DFT results

Ba2Ca2TiRuO8 (Amm2) by r²SCAN (remark: doubtful: it includes the strain energy of another functional's geometry) => formation energy referenced to the I4mm phases of BaCaRuO4 and BaCaTiO4 -9.307 meV per atom